DFT results

formula	symmetry	system	theory	remark	result
ZnFePO$_5$	P$\bar{1}$	neutral antisite Fe on the Zn sublattice (Fe$_{Zn}$), 32-atom supercell	DFT-HSE06	-	theoretical gap between filled and empty levels 1.693 eV; net spin moment of the cell 4 μB; largest spin moment on one atom 4.100 μB
Sn$_2$OF$_5$	C2/m	substitutional P on the O site (P$_{O}$), 1 in every 4 substituted	AM05	-	theoretical gap between filled and empty levels 0.844 eV
Pt$_3$S$_4$Te$_2$	C2/m	substitutional P on the Te site (P$_{Te}$), 1 in every 6 substituted	HSE06+D3(BJ)	doubtful: the cell isn't fully relaxed	theoretical gap between filled and empty levels 0.000 eV
LiCl$_2$	P$\bar{1}$	substitutional Mg on the Li site (Mg$_{Li}$), 1 in every 8 substituted	r²SCAN0	-	theoretical gap between filled and empty levels 3.562 eV; net spin moment of the cell 1 μB; largest spin moment on one atom 0.482 μB
Hf2TiInN	P4/mmm	neutral Ti vacancy, 30-atom cell	r²SCAN+SOC	-	theoretical gap between filled and empty levels 0.000 eV
Pb$_2$Sn$_8$Se$_5$Te$_5$	P1	neutral vacant Te site (Va$_{Te}$) (site 3 of 5), 40-atom supercell	DFT-PBEsol	-	theoretical gap between filled and empty levels 0.093 eV
hexagonal delafossite ScCuO$_2$	-	substitutional Hg on the Cu site (Hg$_{Cu}$), 1 in every 8 substituted	evGW0@r²SCAN	-	theoretical gap between filled and empty levels 1.139 eV
Y3AlC	Pm-3m	B substituting for C, 1 in 8	optPBE-vdW	-	theoretical gap between filled and empty levels 0.000 eV
Ge$_5$Si	C2	neutral vacant Ge site (Va$_{Ge}$) (site 2 of 6), 48-atom supercell	DD-r²SCANH	-	theoretical gap between filled and empty levels 0.154 eV
NaBC	P63/mmc	Sr substituting for Na, 12.5% Sr	DFT-HSE06	-	theoretical gap between filled and empty levels 0.000 eV
Ga$_5$AlAs$_4$Sb$_2$	Pmm2	neutral antisite Al on the As sublattice (Al$_{As}$) (site 1 of 4), 24-atom supercell	vdW-DF-C09	-	theoretical gap between filled and empty levels 0.000 eV
BiSbTe	Pnma	substitutional Sn on the Sb site (Sn$_{Sb}$), 1 in every 8 substituted	DFT-r2SCAN	-	theoretical gap between filled and empty levels 0.000 eV
Pb$_3$SnSe$_2$Te$_2$	P4mm	neutral vacant Te site (Va$_{Te}$) (next to 6 Pb), 32-atom supercell	DFT-HSE06	-	theoretical gap between filled and empty levels 0.000 eV
MgZrNb$_2$O$_8$	C2	neutral antisite Mg on the Nb sublattice (Mg$_{Nb}$) (site 1 of 2), 24-atom supercell	DD-r²SCANH	-	theoretical gap between filled and empty levels 0.392 eV; net spin moment of the cell 3 μB; largest spin moment on one atom 0.772 μB
MgPb2SnTe4	P2/m	-	rVV10	-	theoretical gap between filled and empty levels 0.060 eV
half-Heusler NaCdAs	-	substitutional Hg on the Cd site (Hg$_{Cd}$), 25% Hg doping	DFT-HSE06	-	theoretical gap between filled and empty levels 0.000 eV
zinc blende ZnPo	-	-	N12	-	theoretical gap between filled and empty levels 0.000 eV
SrV$_4$O$_{10}$	P$\bar{1}$	substitutional Ru on the vanadium site (Ru$_{V}$) (site 3 of 4), 1 in every 8 substituted	r²SCANh	-	theoretical gap between filled and empty levels 1.839 eV; net spin moment of the cell 5 μB; largest spin moment on one atom 0.985 μB
Ga$_6$As$_5$Sb	P3m1	substitutional Ge on the Sb site (Ge$_{Sb}$), 1 in every 4 substituted	DFT-r2SCAN	doubtful: the moment doesn't fit the electron count, so bands are partly filled on this k-mesh	theoretical gap between filled and empty levels 0.000 eV
Rb3AlF6	I4/m	neutral Cu interstitial, 30-atom cell	DFT-r2SCAN	-	theoretical gap between filled and empty levels 0.291 eV
B20 RuGe	P213	In substituting for Ru, 1 in 16	DFT-PBEsol	-	theoretical gap between filled and empty levels 0.000 eV
BaAgBi	P63/mmc	-	PBEsol+D3	-	theoretical gap between filled and empty levels 0.000 eV
4H-ZnS	P6$_3$mc	substitutional Ti on the Zn site (Ti$_{Zn}$) (site 2 of 2), 1 in every 16 substituted	DSH	-	theoretical gap between filled and empty levels 2.440 eV; net spin moment of the cell 2 μB; largest spin moment on one atom 1.608 μB
2H-MoSe2	P63/mmc	Co substituting for Mo, 1 in 8	r²SCAN+rVV10	-	theoretical gap between filled and empty levels 0.000 eV
MgScZrIr	F$\bar{4}$3m	substitutional Pb on the Mg site (Pb$_{Mg}$), 1 in every 8 substituted	DFT-HSE06	-	theoretical gap between filled and empty levels 0.000 eV
Sc5AlN6	P-3m1	-	vdW-DF3-opt1	-	theoretical gap between filled and empty levels 0.093 eV
Ti2Sn2S5Se3	Cm	neutral Sn-on-Se antisite (next to 2 Sn and 1 Ti), 24-atom cell	DFT-HSE06	-	theoretical gap between filled and empty levels 0.172 eV
In$_8$P$_6$AsSb	Amm2	neutral vacant In site (Va$_{In}$) (next to 1 As, 2 P and 1 Sb), 32-atom supercell	DFT-HSE06	-	theoretical gap between filled and empty levels 0.000 eV
β-B₃Si	-	Cu atom occupying a B lattice site (site 1 of 4), site fraction 1/48	DFT (LDA)	-	theoretical gap between filled and empty levels 0.305 eV
Mo2SSe2Te	R3m	neutral Mo-on-Te antisite, 24-atom cell	DFT (LDA)	-	theoretical gap between filled and empty levels 0.000 eV
Nb3S5	P1	neutral Nb vacancy (site 2 of 6), 32-atom cell	GFN1-xTB (tight binding)	-	theoretical gap between filled and empty levels 0.000 eV
Cd$_3$HgTe$_4$	Amm2	substitutional Se on the Te site (Se$_{Te}$) (next to 4 Cd), 1 in every 16 substituted	DFT (LDA)	-	theoretical gap between filled and empty levels 0.000 eV